We ran DFT-r2SCAN on Co incorporated on the Pt sublattice (next to 3 Hf, 1 In and 8 Pt) in monoclinic HfPt$_4$In (P2$_1$/m) (substitution level 1/16) and found that its density of states within about 0.4 eV of the Fermi level is 0.337 states/eV per atom, its spin polarisation near the Fermi level is -17.50 %, its net spin moment of the cell is 1.808 μB and its largest spin moment on one atom is 1.826 μB.
When rhombohedral Hf$_2$TiS$_3$Se$_3$ (R3) is calculated with PET-OMat-S+D3(BJ) (machine-learned potential), the formation energy is -1.42 eV/atom.
When orthorhombic Rb$_3$Na$_6$SbAs$_2$O$_{12}$ (I222) is calculated with MACE-MPA-0 (machine-learned potential), the formation energy is -1.80 eV/atom.
We ran DFT-HSE06 on the (10$\bar{1}$0) facet of rhombohedral MgAu$_4$Zn$_2$Al (R$\bar{3}$m) (film thickness 5.2 Å) and found that its calculated band gap is 0.00 eV.
We ran DFT-r2SCAN on the (010) facet of monoclinic NaHgSe (C2/m) (film thickness 13.4 Å) and found that its electron affinity is 3.21 eV.
When the (11-20) surface of Cu7Al (R-3m) (3.9 Å film) is calculated with DFT-PBEsol, the density of states within about 0.2 eV of the Fermi level is 0.359 states/eV per atom.
We ran PET-OMat-S (machine-learned potential) on Pd2PtSn2 (Cmc21) and found that its formation energy is -0.50 eV/atom.
We ran PBEsol+DMFT on a neutral Na vacancy (site 1 of 2) in Na2MnZrSe4 (P2/m) (32-atom cell) (remark: not the ground state) and found that its largest lasting moment of a d shell in the paramagnet is 4.666 μB and its largest instantaneous moment of a d shell is 4.705 μB.
We ran DSH+SOC on trigonal Hf$_2$SnS$_4$Se$_2$ (P3m1) and found that its calculated widest gap near the Fermi level is 1.406 eV and its calculated gap between filled and empty levels is 1.406 eV.
When the (110) surface of Ti3InAl2 (P4/mmm) (8.1 Å film) is calculated with DFT-HSE06, the calculated band gap is 0.00 eV.
When trigonal Sn$_3$GeSSe$_7$ (P3m1) is calculated with DFT (LDA), the calculated gap between filled and empty levels is 0.120 eV.
We ran HSE03 on the (0001) facet of trigonal Au$_6$GeBi$_2$ (P$\bar{3}$m1) (film thickness 5.8 Å) (remark: doubtful: it includes the strain energy of another functional's geometry) and found that its surface energy is 0.52 J/m2.
We ran DFT (LDA) on a neutral Ag-on-Rb antisite in RbKAgP (Amm2) (32-atom cell) and found that its calculated widest gap near the Fermi level is 0.743 eV and its calculated gap between filled and empty levels is 0.743 eV.
We ran OFR2 on a neutral H vacancy (next to 6 H and 3 Lu) in LuH3 (P-3c1) (24-atom cell, H-rich) (remark: doubtful: it includes the strain energy of another functional's geometry) and found that its formation energy is 1.22 eV.
We ran DFT-PBEsol on the (100) facet of tetragonal Ti$_2$NbGe$_2$ (P4/mbm) (film thickness 10.2 Å) and found that its surface energy is 2.51 J/m2.
When a (110) surface slab of TiTe$_4$ (film thickness ~14 Å) is calculated with DFT-PBEsol, the lattice constant a is 6.676 Å, the lattice constant b is 9.108 Å, the mean distance to the nearest neighbour is 2.803 Å and the height between the outermost atoms is 13.26 Å.
When copper(II) aluminate spinel is calculated with DFT-r2SCAN, the density of states within about 0.4 eV of the Fermi level is 0.426 states/eV per atom, the spin polarisation near the Fermi level is -97.04 % and the largest spin moment on one atom is 0.672 μB.
We ran DFT-r2SCAN on a neutral Au antisite on the Nb site in cubic NbCo$_4$Au (F$\bar{4}$3m) (relative to the pure elements, supercell of 24 atoms) and found that its formation energy is 1.06 eV.
We ran DFT-HSE06 on the (11$\bar{2}$0) facet of rhombohedral InTeS$_2$ (R$\bar{3}$m) (film thickness 5.7 Å) and found that its work function is 4.46 eV.
We ran HISS on Cd3ZnSSe3 (P3m1) and found that its calculated widest gap near the Fermi level is 1.964 eV and its calculated gap between filled and empty levels is 1.964 eV.
We ran DFT-PBEsol on a (100) surface slab of SrPdAuAs$_2$ (≈9-Å-thick layer with the outermost Au substituted by Cu, indices in the ordered crystal's lattice basis) and found that its mean distance to the nearest neighbour is 2.605 Å, its height between the outermost atoms is 6.814 Å and its distance from a replaced site to the nearest atom of the rest of the film is 2.415 Å.
When the (10$\bar{1}$0) facet of hexagonal Sc$_2$Fe$_3$Si (P6$_3$/mmc) (film thickness 4.2 Å) is calculated with DFT-HSE06, the work function is 3.06 eV.
We ran SG4 on La substituting for Sc (7-fold site) in Sc4Ir3 (R-3m) (1 in 16) (remark: doubtful: it includes the strain energy of another functional's geometry) and found that its substitution energy is 1.12 eV.
When tetragonal Cu$_2$Si (P4/nmm) is calculated with DFT-r2SCAN, the volume is 12.7 Å³/atom.